DFT results

compound & space group & case & functional & remark & result \\
\hline
hexagonal scandium rhodium phosphide ScRh$_{6}$P$_{4}$ & P$\bar{6}$, #174 & r2SCAN-optimized geometry & HSE06 & - & ρ₀λ product along a (constant mean free path approximation) 73.2 ×10⁻¹⁶ Ω m²; product of bulk resistivity and electron mean free path for current along c, with constant mean free path 17.8 ×10⁻¹⁶ Ω m²; ρ·λ (constant-MFP model, with ρ taken as 3/Tr σ) 36.0 ×10⁻¹⁶ Ω m² \\
gas-phase reaction Pb(OiPr)2 → PbH(OiPr) + Me2CO & - & - & transition-state theory on r²SCAN-D4//PBE0-D3(BJ) & not checked against measurements; the saddle lies below the separated products & log10(k∞/s⁻¹) at 200 °C 3.3; log10(k∞/s⁻¹) at 300 °C 5.1; log10(k∞/s⁻¹) at 400 °C 6.4 \\
amorphous InGaZnO4 of low density (5.53 g/cm³) & - & Zn atom (bonded to 4 O and 1 H; to 4 O without the defect; 1.83 Å from the defect) at an O vacancy holding two H (charge 0; as two H on metals; the missing O was bonded to 4 In; nearest metals In at 2.1 Å, In at 2.3 Å, In at 2.3 Å, In at 2.5 Å and Zn at 3.5 Å) & LAK on r²SCAN geometries & such values missed their lab check; a learned potential made the glass; the structure isn't a minimum in HSE06 & ⁶⁷Zn NQCC (C_Q) 24.5 MHz \\
a-Si$_{2}$N$_{2}$O & - & one Kr atom, site: one cell's bottleneck, ring: 6 Si, 5 N, 1 O, center to nearest atom of undisturbed glass: 1.81 Å, shortest contact: Kr–N 2.46 Å & r²SCAN on r²SCAN+rVV10 geometries & not checked against measurements; a learned potential made the glass & gas permeation barrier, taken as the maximum insertion energy along the easiest path through the glass with respect to the free gas 6.32 eV; E$_{a}$ for diffusion (highest transition state on the easiest route through the glass vs. the most stable site) 4.56 eV \\
Ru(0001)-(2×2) with 0.25 ML of O in hcp sites & - & O atom (in C8H10O2Ru; bonded to C, and to Ru of the surface; one of 2 alike) of the adsorbed product of the step Ru(dmbd)(CO)3 → Ru(dmbd)(CO)2* + CO* (dmbd = 2,3-dimethylbutadiene), adsorbed at a surface density of 0.99 × 10¹⁴ per cm² & RPBE ΔSCF on r²SCAN+rVV10 geometries & not checked against measurements; the product may have lower forms & O 1s binding energy shift vs. C-bonded O in gaseous Ru(dmbd)(CO)$_{3}$ after adding the work function of the surface without the adsorbate -2.94 eV \\
a-In–Ga–Zn–O with cation ratio In:Ga:Zn = 2:1:2 & - & 28 Zn atoms, quenched sample no. 2, free of defects & LAK on r²SCAN geometries & such values missed their lab check; a learned potential made the glass & site-averaged absolute value of C_Q for ⁶⁷Zn (all Zn sites) 21.8 MHz; average absolute nuclear quadrupole coupling constant (C_Q) of ⁶⁷Zn for the 22 sites with 4-fold oxygen coordination 23.3 MHz; average absolute nuclear quadrupole coupling constant (C_Q) of ⁶⁷Zn for the 6 sites with 5-fold oxygen coordination 16.4 MHz \\
clean Co(0001) single-crystal surface & - & ordered monolayer of the carboxylic acid C5H10O2 (R-COOH → RCOO* + ½ H2, R = butyl), 3.81 molecules/nm², 1 per cell & optB88-vdW on rev-vdW-DF2 geometries & not checked against measurements & ΔE$_{rxn}$ per molecule (vs uncoated surface + gas, negative if favourable) -1.52 eV \\
thermal ALD of TiSi2 on Si-terminated C49-TiSi2(021) (axes a < c < b) from Ti(N(CH3)2)4, then SiH4 & - & doses: 10 Pa for 2 s then 100 Pa for 10 s, with 5 s purges & a mean-field microkinetic model on r²SCAN+rVV10//rev-vdW-DF2 (worse than guessing on published processes) & this model missed its lab check; the model has no sink for the precursor's carbon, so any that stays limits growth; no growth of TiSi2, with solid Si3N4 favoured; that may be false, as this functional puts deposition too far uphill & net Si growth per cycle at 200 °C 0.00 atoms/nm²; net Ti growth per cycle at 200 °C 0.00 atoms/nm²; net Si growth per cycle at 300 °C 0.00 atoms/nm²; net Ti growth per cycle at 300 °C 0.00 atoms/nm²; net Si growth per cycle at 400 °C 0.00 atoms/nm²; net Ti growth per cycle at 400 °C 0.00 atoms/nm² \\
*CH$_{3}$NH$_{2}$ → *CH$_{3}$NH + *H on t-MoSi$_{2}$(112) (tetragonal phase, Si-terminated) & - & - & r²SCAN+rVV10//rev-vdW-DF2 & the same calculation in rev-vdW-DF2 missed its lab check & forward activation barrier from the adsorbed reactant 0.99 eV; transition-state energy referenced to the vapor-phase reactant -0.42 eV \\
β-Si$_{3}$N$_{4}$ & P6$_{3}$/m, #176 & P replacing Si ($\mathrm{P_{Si}}$), charge 0, spin 1/2, about C1 symmetry, nucleus: P with 4 N at 1.67 to 1.81 Å, part of the defect and with the most spin & DD-PBE0 on HSE06 geometries & this charge is never the stable one & site spin magnetisation (Voronoi-cell integration) 0.381 electrons \\
gas-phase dissociative ionization e⁻ + HfMe → Hf + CH3⁺ + 2 e⁻ & - & - & PBE0-D3(BJ)//ωB97X-D3(BJ) & not checked against measurements; an atom's spin-orbit lowering may be too small & thermochemical onset at 0 K 12.95 eV \\
monoclinic HfO$_{2}$ & P2$_{1}$/c, #14 & Ir replacing Hf ($\mathrm{Ir_{Hf}}$), total spin moment of 1 μB in the -4 charge state and 0 μB in the -5 charge state, with a metastable structure in the -5 charge state & HISS & one charge is never the lowest (negative U); an unsure charge correction; this method missed its lab check & (4−/5−) CTL above the VBM 6.09 eV; (4−/5−) CTL below the CBM 0.49 eV \\